According to DFT-r2SCAN, AlGaP2 (P-4m2) has an E_mix (ref. GaP and AlP, both F-43m) of 3.513 meV per atom.